crystal & symmetry & case & method & remark & net atomic charge of H from Bader analysis, defect charge state -5 [e] \\
\hline
HfO$_{4}$Zr & Cmmm & interstitial H atom & DFT (r2SCAN) & this charge state isn't settled & -0.63 \\